At the HSE06 ΔSCF on r²SCAN+rVV10 geometries level, a surface Hf atom (bonded to 6 O and Cl; 2.9 Å below the surface's top heavy atom; one of 3 alike) of chlorinated monoclinic HfO2(-111), with 2.3 terminal Cl and 6.9 bridging Cl per nm² (remark: its lab check passed, but had no case like this; its calibration, in a metal, may not carry over; less sure for a transition metal in a compound) shows a core-level Hf 4f7/2 binding energy (from the vacuum level, calibrated to one measured line) of 23.35 eV.